DFT results

Within r2SCAN+rVV10, AlCrF5 (space group C2/c) (remark: the magnetic order is undecided) is found to have a magnetic moment of 0.57 μB/atom.

Cs<sub>3</sub>Fe<sub>4</sub>O<sub>8</sub> (space group P-4, #81) was studied in r2SCAN+U, where its magnetic moment equals 0.07 μB/atom.

Within r2SCAN, CaTi<sub>6</sub>O<sub>13</sub> (space group P-1, #2) is found to have a magnetic moment of 0.00 μB/atom.

BaLaFe7 (space group R-3m) was studied in r2SCAN, where its magnetic moment equals 1.92 μB/atom.

Within r2SCAN, LiLuH3 (space group P63/mmc) is found to have a magnetic moment of 0.00 μB/atom.

ordered LiBr<sub>0.2</sub>Cl<sub>0.8</sub> (space group R3m, #160) was studied in PBE, where its magnetic moment equals 0.00 μB/atom.

Li10Mn2O7 (space group I-4m2) was studied in r2SCAN, where its magnetic moment equals 0.00 μB/atom.

KNa<sub>2</sub>Cu<sub>3</sub>Te<sub>3</sub> (space group P6<sub>3</sub>/mmc, #194) was studied in r2SCAN+rVV10, where its magnetic moment equals 0.00 μB/atom.

CsLi<sub>2</sub>In<sub>2</sub>Sn<sub>2</sub> (space group R-3m, #166) was studied in r2SCAN, where its magnetic moment equals 0.00 μB/atom.

Within r2SCAN, KAg<sub>2</sub>Bi (space group Cmmm, #65) is found to have a magnetic moment of 0.00 μB/atom.

RbOsO₂F₂ (space group P4/mmm, no. 123) was studied in r2SCAN+rVV10, where its magnetic moment equals 0.00 μB/atom.

Within r2SCAN+rVV10, La<sub>2</sub>CuAuSe<sub>4</sub> (space group Pma2, #28) is found to have a magnetic moment of 0.00 μB/atom.

Within HSEsol, Rb2HgSnTe4 (space group I-42m) is found to have a magnetic moment of 0.00 μB/atom.

C4H2S4 (space group P1) was studied in rev-vdW-DF2, where its magnetic moment equals 0.00 μB/atom.

SBrCl<sub>3</sub> (space group I-43m, #217) was studied in r2SCAN+D4, where its magnetic moment equals 0.00 μB/atom.

Within r2SCAN, Rb<sub>2</sub>NaLiTe<sub>2</sub> (space group P-4m2, #115) is found to have a magnetic moment of 0.00 μB/atom.

MnNi (space group C2/m, #12) was studied in r2SCAN+rVV10, where its magnetic moment equals 0.00 μB/atom.

Within r2SCAN, TmPd2Pb (space group Fm-3m) (remark: 4f moments left out) is found to have a magnetic moment of 0.00 μB/atom.

Zr2Ni21B6 (space group Fm-3m) was studied in r2SCAN, where its magnetic moment equals 0.00 μB/atom.

Be<sub>2</sub>NiFeO<sub>4</sub> (space group P-3m1, #164) was studied in r2SCAN+U (remark: the magnetic order is undecided), where its magnetic moment equals 0.75 μB/atom.

Within r2SCAN, Li<sub>6</sub>Pt<sub>2</sub>Sn (space group P6/mmm, #191) is found to have a magnetic moment of 0.00 μB/atom.

ordered Zr<sub>0.25</sub>Ti<sub>0.75</sub>Ni<sub>3</sub> (space group P6<sub>3</sub>/mmc, #194) was studied in r2SCAN, where its magnetic moment equals 0.00 μB/atom.

Within r2SCAN, NbNS (space group Pmmn, #59) is found to have a magnetic moment of 0.00 μB/atom.

Within r2SCAN+U, CaNiPd<sub>3</sub>O<sub>8</sub> (space group R-3m, #166) is found to have a magnetic moment of 0.00 μB/atom.

Within r2SCAN, Cs<sub>3</sub>SbTe<sub>4</sub> (space group P-42<sub>1</sub>c, #114) is found to have a magnetic moment of 0.00 μB/atom.

Within LDA, TaCoP (space group Pnma, #62) is found to have a magnetic moment of 0.00 μB/atom.

Cs<sub>9</sub>Ni<sub>8</sub>O<sub>17</sub> (space group P-1, #2) was studied in r2SCAN (remark: the magnetic order is undecided), where its magnetic moment equals 0.15 μB/atom.

SrBiO<sub>2</sub>I (space group Cmcm, #63) was studied in r2SCANh, where its magnetic moment equals 0.00 μB/atom.

PtIBr (space group Cm, #8) was studied in r2SCAN+rVV10, where its magnetic moment equals 0.00 μB/atom.

LuGaO<sub>3</sub> (space group R3c, #161) was studied in HSE06, where its magnetic moment equals 0.00 μB/atom.

Na2Mo6O17 (space group Immm) was studied in r2SCAN (remark: the magnetic order is undecided), where its magnetic moment equals 0.02 μB/atom.

Within PBE, NaY<sub>2</sub>CoO<sub>6</sub> (space group P2<sub>1</sub>/c, #14) is found to have a magnetic moment of 0.20 μB/atom.